First-principles data

Crystal; System; Theory; Remark; Transition-state energy relative to the isolated neutral dangling bond and gas-phase HF [eV]
a Ge dangling bond (backed by three O) near the interface of nitrided GeO2 on Ge(001); 5.1 Å into the amorphous GeO2 from interface 1, total charge 0, reaction: Ge• + HF → Ge-F + H; HISS; "one path at one site in one model; the released atom ends up bonded, not free; an end point may not be fully relaxed; more than one step, with one saddle converged; not checked against measurements"; 1.58
a Si dangling bond (backed by two Ge and one O) near the interface of HfO2/SiO2 on Si0.75Ge0.25(001) strained to Si; 0.4 Å into the Si0.75Ge0.25 from interface 4, the lower (001) face of Si0.75Ge0.25 against SiO2, total charge 0, reaction: Si• + HF → Si-F + H; r²SCAN+rVV10; "one path at one site in one model; the released atom ends up bonded, not free; an end point may not be fully relaxed; more than one step, with one saddle converged; not checked against measurements"; 0.52
near-interface indium dangling bond (backed by two arsenic atoms and one oxygen atom) in a stack of HfO₂ on indium-terminated InAs(001); 0.3 Å into the InAs from interface 1, the upper cation-terminated (001) face of InAs against HfO2, total charge 0, reaction: among the atoms of In• + HF, a step that breaks As-In and F-H and forms As-H; LC-ωPBE; "one path at one site in one model; a more direct path may be much lower; not checked against measurements"; 0.31